First-principles data

Calculations on Al(CH3)2Cp adsorbed on Al/Cu-terminated η2-CuAl(001) (axes b < c < a) with rev-vdW-DF2 yield a ΔZPE of adsorption of 0 eV, a q_ads (Bader) of -0.32 e, an adsorption-induced work function change at a coverage of one adsorbate per 1.23 nm² of -0.28 eV and a harmonic ν_max of the adsorbate of 3127 cm^-1.